Computed values

Crystal	Space group	Theory	ε′(633 nm)	Imaginary dielectric function ε_2(633 nm)
YB2C	P42/mbc	DFT-r2SCAN	0.10	7.3
SrPd2AsP	I4/mmm	DFT-r2SCAN	-2.1	11
Pd2Pt3B2	C2/m	DFT-r2SCAN	-4.4	16
Cu3Ag	P4/nmm	DFT-r2SCAN	-12	6.7
FeRuIrAl	F-43m	DFT-r2SCAN	18	28
Pd2Pt6Cu	P-6m2	DFT-r2SCAN	-18	19
Hf5C4N	Immm	DFT-r2SCAN	6.6	10
Sr5In5Sn	P-6m2	DFT-r2SCAN	-2.5	21
NbSiTe	P4/nmm	r2SCAN+rVV10	12	9.1
BaY4Ag5	P4/mmm	DFT-r2SCAN	-1.6	6.1
YZrRu	P-62m	DFT-r2SCAN	7.0	24
U2SnN2	I4/mmm	DFT-r2SCAN	8.2	18
Ca3Zn4Ga2	C2/m	DFT-r2SCAN	-8.9	18
Y6Pd5Ga	Cmmm	DFT-r2SCAN	-4.2	7.8
Sr2Au2Al	C2/c	DFT-r2SCAN	-9.6	11
Co4Ni4Ir	I4/mmm	DFT-r2SCAN	-13	24
Sc3IrGa5	P-62m	DFT-r2SCAN	12	20
LaRh3Ge2	P6/mmm	DFT-r2SCAN	0.20	22
Sr3Cu4Zn2	C2/m	DFT-r2SCAN	-11	10
Pd2PtAl	I4/mcm	DFT-r2SCAN	-3.7	28
ordered Hf2Ga0.5Al0.5	P4/mcc	DFT-r2SCAN	2.6	13
Sc4C2BiS	P-6m2	DFT-r2SCAN	7.6	12
BaCuIn2Sn	I4mm	DFT-r2SCAN	0.66	27
K2PaWO6	Fm-3m	DFT-r2SCAN	1.8	1.3